Simulation summary

We ran scalar-relativistic Hartree-Fock on a single gas-phase pair of neutral Ti and Rh atoms (lowest electronic state found, relative to the separate atoms) (remark: not checked against measurements) and found that its interaction energy (1.2 Å apart) is 40.23 eV, its interaction energy (1.3 Å apart) is 24.71 eV, its interaction energy (1.4 Å apart) is 14.80 eV, its interaction energy (1.5 Å apart) is 8.925 eV, its interaction energy (1.6 Å apart) is 5.614 eV and its interaction energy (1.8 Å apart) is 2.900 eV.